rev-vdW-DF2 gives N2H4 adsorbed on Mo(321) precovered with 2.4 (Cp) per nm² (1.67 nm² cell) (remark: the layer has a lower arrangement that the search missed) a shortest bond from adsorbate N to surface Mo of 2.29 Å, a longest N-H bond length within the adsorbate of 1.05 Å and a N-N bond length within the adsorbate of 1.47 Å. rev-vdW-DF2 predicts that the reaction Ru(CH2CHCHCH2)(PhEt)* → Ru(CH2CHCHCH)(PhEt)* + H* on Ru(10-15) precovered with 11.8 H per nm² (1.69 nm² cell, PhEt: ethylbenzene) (remark: this method missed its lab check on clean surfaces' barriers; an adsorbate's ring lies on the surface, and has nearly left its metal; the barrier may be too low, as DFT didn't follow the whole path) has an activation barrier from the adsorbed reactant of 0.66 eV. r2SCAN meta-GGA gives interstitial Pt in HfSiO4 (I41/amd) (in the lowest form on its migration path) (remark: not checked against measurements) a relaxation volume (charge 0) of 11.7 Å³. DD-PBE0 on HSE06 geometries gives gallium-site indium adjacent to a nitrogen vacancy (In_Ga–V_N) in gallium nitride (charge +2, spin 1/2, about Cs symmetry, nucleus: Ga with 4 N at 1.92 to 2.01 Å, 5.19 Å from the atom with the most spin) (remark: rough, as it's sensitive to the k-mesh; the isotropic part lacks core polarization) an isotropic ⁶⁹Ga hyperfine coupling a of 19.1 MHz and an axial ⁶⁹Ga hyperfine coupling b (A∥ = a + 2b) of 1.61 MHz. PBEsol on HSE06 geometries predicts that nitrogen-site carbon adjacent to a hydrogen interstitial defect (C_N–H_i) in boron nitride (F-43m) (charge -1, spin 1/2, about Cs symmetry, nucleus: N with 1 H at 1.04 Å and 3 B at 1.53 Å, 2.38 Å from the atom with the most spin) (remark: this charge is never the stable one) has an isotropic ¹⁴N hyperfine coupling a of 32.8 MHz, an axial ¹⁴N hyperfine coupling b (A∥ = a + 2b) of 2.41 MHz and a net spin on the atom (in its Voronoi cell) of 0.042 electrons. r2SCAN molecular dynamics gives the recoil ejection of O from the surface of (111)-oriented aluminum with 7.3 × 10¹⁴ oxygen atoms/cm² added to its bare surface (individual trajectory of oxygen recoiling perpendicularly outward from the very top of the slab, initial kinetic energy 10.56 eV, 3 O–Al bonds to the surface, 0 K, 0.83 nm² cell) a force pulling the O back (at 4.87 fs) of 4.60 eV/Å, a force pulling the O back (at 10.37 fs) of 5.59 eV/Å, a force pulling the O back (at 15.98 fs) of 3.84 eV/Å, a force pulling the O back (at 24.37 fs) of 1.83 eV/Å, a force pulling the O back (at 34.43 fs) of 1.16 eV/Å and a force pulling the O back (at 44.12 fs) of 0.81 eV/Å. HSE06 ΔSCF on r2SCAN+rVV10 geometries gives an O atom (bonded to H and C, and to Al of the surface; donating an H bond to F) of intact adsorbed EtOH on AlN(0001) with a 3:4 ratio of adsorbed F to top-layer Al (surface coverage 1.00 nm⁻²) (remark: its lab check passed, but had no case like this; the slab has an unscreened polarization field; the slab's own field lowers the top's lines by roughly 0.55 eV against the substrate's; a bond of the surface opens) a core-level O 1s binding energy (from the vacuum level of the adsorbate-free surface, calibrated to one measured line) of 539.85 eV. r2SCAN molecular dynamics gives the recoil ejection of H2O from the surface of initially bare amorphous InGaZnO4, then modified (added HCl: 6.0 per nm²) (kick along the outward normal to the group H2O as a whole, which has 1 O-Ga bond to the surface and whose O lies 1.87 Å below the highest atom, 1.16 nm² cell at 0 K, one trajectory after a recoil of 2.936 eV) (remark: may be off, as the trajectory didn't conserve energy well; a learned potential made the glass) a gain in potential energy (at 10.3 fs) of 0.71 eV, a gain in potential energy (at 20.8 fs) of 1.41 eV, a gain in potential energy (at 35.8 fs) of 1.83 eV, a gain in potential energy (at 55.3 fs) of 2.15 eV, a gain in potential energy (at 80.8 fs) of 2.32 eV and a gain in potential energy (at 110.8 fs) of 2.34 eV. r2SCAN+rVV10 predicts that F on Se's site in cristobalite-like GeSe2 (I-42d) has a Bader charge of the F atom (defect charge -3) of -0.76 e. PBEsol on r2SCAN+rVV10 geometries gives (Mg + W)-doped rutile TiO2 (16-f.u. cell, Ti sites substituted with 1 Mg and 1 W) (most stable configuration found, relaxed to zero stress, Fmm2, undistorted rutile cell axes a ≤ b) (remark: not checked against measurements) a mean Born effective charge of Mg along a of 2.25 e, a mean Born effective charge of Mg along b of 2.25 e, a mean Born effective charge of Mg along c of 2.79 e, a mean Born effective charge of O along a of -3.03 e, a mean Born effective charge of O along b of -3.03 e and a mean Born effective charge of O along c of -3.61 e. r2SCAN+rVV10//rev-vdW-DF2 predicts that the surface reaction MoI4* + SiH3* → MoI3* + SiH3I* on the mixed Mo/Si-terminated (110) surface of tetragonal MoSi2 (remark: the same calculation in rev-vdW-DF2 missed its lab check; the top lies below the separated reactants or products) has an activation barrier from the separately adsorbed reactants of 0.45 eV. HISS gives an O vacancy with added H near the interface of amorphous Al2O3 on SnO(001) (2.7 Å into the SnO from interface 1) (remark: one site in one model; includes a wider rearrangement of the stack; the passivant doesn't stay bonded at the defect; an unsure charge correction; its depth differs with its charge; not checked against measurements) a passivation reaction energy (negative if exothermic) exchanging atoms with H2 molecules (Fermi level at mid-gap of SnO) of -0.72 eV. PBEsol on HSE06 geometries predicts that an O vacancy (charge -2; 1.8 Å into the amorphous Al2O3 from the interface at the C face (000-1) of 4H-SiC; nearest its centre are Al at 1.2 Å, Al at 1.8 Å and Al at 2.0 Å) in a stack of Al2O3/4H-SiC(0001) interface (remark: atoms' shifts narrowly missed their lab check; one small model of the interface) has an initial-state O 1s binding-energy shift caused by the defect (one atom 3.4 Å from the defect's centre, the lower in value of 2 sorts there) of -1.57 eV, an initial-state O 1s binding-energy shift caused by the defect (one atom 3.4 Å from the defect's centre, the higher in value of 2 sorts there) of -0.68 eV, an initial-state C 1s binding-energy shift caused by the defect (one atom 3.4 Å from the defect's centre, the lower in value of 2 sorts there) of -0.94 eV, an initial-state C 1s binding-energy shift caused by the defect (one atom 3.4 Å from the defect's centre, the higher in value of 2 sorts there) of -0.66 eV and an initial-state Al 2p binding-energy shift caused by the defect (one atom 3.5 Å from the defect's centre) of -1.00 eV. HSE06 hybrid DFT predicts that oxygen-site nitrogen adjacent to zirconium-site yttrium (N_O–Y_Zr) in zircon (ZrSiO4) (lowest formation energy configuration for each q) (remark: the supercell may bias an open shell's anisotropy; not checked against measurements) has a lowest principal value of the elastic dipole (positive if it expands the crystal) (charge 0) of 11.8 eV, a middle principal value of the elastic dipole (positive if it expands the crystal) (charge 0) of 16.2 eV and a highest principal value of the elastic dipole (positive if it expands the crystal) (charge 0) of 18.7 eV. rev-vdW-DF2 gives an ordered monolayer of the thiol C11H25NS (R-SH → RS* + ½ H2, R = 11-aminoundecyl) on clean Cu(100) single-crystal surface (4.51 molecules per square nanometre, with 2 in the computational cell) (remark: this kind of calculation missed its lab check; without the metal adatoms that real thiolates bind; such tilts were far too large) a mean tilt of the tails from the surface normal of 36.5 degrees. r2SCAN+rVV10 predicts that orthorhombic Pca2_1 ZrO2:Sr (3.12% of cation sites) with compensating vacancies on 1.56% and additional uncompensated vacancies on 1.56% of the O sites (fully relaxed Zr31SrO62 supercell, one special quasi-random structure) has a mean Bader charge of Sr of 1.59 e, a mean Bader charge of Zr of 2.65 e and a mean Bader charge of O of -1.35 e.